We ran PBE on a 2D slab of AsSbSeTe2 and found that its ionization energy is 4.94 eV. We ran HSE06 on a 2D slab of BiSbS3 (remark: doubtful) and found that its ionization energy is 6.52 eV.